With LAK on r2SCAN geometries, we obtain for an O atom (bonded to 2 Ga and 1 Zn; 3.34 Å from the defect) at an O vacancy (charge 0; the missing O was bonded to 2 Ga and 1 Zn; nearest metals Ga at 1.6 Å, Ga at 1.7 Å, Zn at 1.8 Å, Ga at 3.7 Å and Zn at 3.9 Å) in amorphous oxide with a metal composition of In:Ga:Zn = 1:3:2 (remark: such values missed their lab check; a learned potential made the glass) a quadrupole coupling C_Q of ¹⁷O of 5.11 MHz.
Calculations on an O atom (bonded to 3 In and 1 Zn at 2.10 to 2.19 Å) in amorphous InGaZnO4 of low density (5.24 g/cm³) (defect-free, quenched sample 2) with HSE06 on r2SCAN geometries (remark: such values missed their lab check; a learned potential made the glass) yield a quadrupole coupling C_Q of ¹⁷O of 2.39 MHz.
Calculations on an O atom (bonded to 2 In and 1 Zn; to 3 In and 1 Zn without the defect; 2.92 Å from the defect) at an O vacancy holding one H (charge -1; as H on metal; the missing O was bonded to 2 In and 2 Zn; nearest metals Zn at 1.9 Å, In at 1.9 Å, Zn at 2.3 Å, In at 2.6 Å and Zn at 3.7 Å) in amorphous oxide with a metal composition of In:Ga:Zn = 2:1:3 with HSE06 on r2SCAN geometries (remark: such values missed their lab check; a learned potential made the glass; it may ionize in a larger cell; metals trap two of the electrons, and in HSE06 such forms are almost never as stable as charge +1) yield a quadrupole coupling C_Q of ¹⁷O of -4.49 MHz.
With r2SCAN with semicore states, we obtain for an O atom (bonded to 1 Ga and 3 Zn at 1.86 to 2.14 Å) in amorphous oxide with a metal composition of In:Ga:Zn = 5:1:6 (non-defective cell, melt-quench realization 3) (remark: such values missed their lab check; a learned potential made the glass) a quadrupole coupling C_Q of ¹⁷O of -3.49 MHz.
With LAK on r2SCAN geometries, we obtain for an O atom (bonded to 3 In and 1 Ga; to 2 In and 1 Ga without the defect; 3.00 Å from the defect) at an O vacancy holding two H (charge +2; as one H on metal and a hydroxyl; the missing O was bonded to 4 In; nearest metals In at 2.1 Å, In at 2.2 Å, In at 2.3 Å, In at 2.7 Å and In at 3.6 Å) in amorphous In-Ga-Zn oxide (In:Ga:Zn = 4:1:1) (remark: such values missed their lab check; a learned potential made the glass; includes a lasting rearrangement of the glass) a quadrupole coupling C_Q of ¹⁷O of 3.86 MHz.
With LAK on r2SCAN geometries, we obtain for an O atom (neighbours Zn at 1.93 Å (which has 4 O), Zn at 1.95 Å (3 O), Ga at 1.96 Å (4 O), Zn at 1.97 Å (4 O); 2.86 Å from the defect) at an O vacancy (charge +2; the missing O was bonded to 4 Zn; nearest metals Zn at 2.4 Å, Zn at 2.5 Å, Zn at 2.5 Å, Zn at 2.7 Å and Zn at 3.6 Å) in amorphous Ga-Zn oxide (Ga:Zn = 1:5) (remark: such values missed their lab check; a learned potential made the glass) a quadrupole coupling C_Q of ¹⁷O of 2.32 MHz and a field-gradient asymmetry η of 0.40.
With HSE06 on r2SCAN geometries, we obtain for an O atom (bonded to 3 In and 1 Zn at 1.96 to 2.27 Å) in amorphous oxide with a metal composition of In:Ga:Zn = 1:1:2 (non-defective cell, melt-quench realization 3) (remark: such values missed their lab check; a learned potential made the glass; the sign means little, as η is near 1) a quadrupole coupling C_Q of ¹⁷O of 1.47 MHz.
Calculations on an O atom (bonded to 1 In and 3 Zn at 1.92 to 2.20 Å) (the higher in coupling of 2 such) in amorphous In-Zn oxide (In:Zn = 1:3) (defect-free, quenched sample 3) with r2SCAN with semicore states (remark: such values missed their lab check; a learned potential made the glass) yield a quadrupole coupling C_Q of ¹⁷O of 2.65 MHz.
With HSE06 on r2SCAN geometries, we obtain for an O atom (bonded to 2 In, 1 Ga and 1 Zn; 2.66 Å from the defect) at interstitial H (charge -1; as H on metal; nearest metals Ga at 1.7 Å, Ga at 1.8 Å, In at 2.7 Å, Zn at 3.0 Å and Ga at 3.3 Å) in amorphous oxide with a metal composition of In:Ga:Zn = 2:1:2 (remark: such values missed their lab check; a learned potential made the glass; usually not the lowest form at this charge) a quadrupole coupling C_Q of ¹⁷O of -2.59 MHz.
Calculations on an O atom (bonded to 3 In and 1 Ga; 3.65 Å from the defect) at interstitial H (charge -1; as H on metal; nearest metals Ga at 1.7 Å, In at 2.0 Å, Ga at 2.7 Å, In at 3.3 Å and In at 3.3 Å) in amorphous In-Ga oxide (In:Ga = 1:1) with LAK on r2SCAN geometries (remark: such values missed their lab check; a learned potential made the glass; usually not the lowest form at this charge) yield a quadrupole coupling C_Q of ¹⁷O of -2.99 MHz.
With DFT-r2SCAN, we obtain for an O atom (bonded to 3 In; to 3 In and 1 Ga without the defect; 2.76 Å from the defect) at interstitial H (charge +1; as a hydroxyl; nearest metals In at 2.6 Å, In at 2.6 Å, In at 2.7 Å, Ga at 2.8 Å and Ga at 2.9 Å) in amorphous oxide with a metal composition of In:Ga:Zn = 3:1:2 (remark: such values missed their lab check; a learned potential made the glass) a quadrupole coupling C_Q of ¹⁷O of 3.52 MHz and a field-gradient asymmetry η of 0.09.
With HSE06 on r2SCAN geometries, we obtain for an O atom (bonded to 4 In; 3.90 Å from the defect) at interstitial H (charge +1; as a hydroxyl; nearest metals Zn at 2.3 Å, In at 2.6 Å, In at 2.7 Å, In at 2.8 Å and In at 2.8 Å) in amorphous In-Zn oxide (In:Zn = 2:1) (remark: such values missed their lab check; a learned potential made the glass) a quadrupole coupling C_Q of ¹⁷O of -3.23 MHz.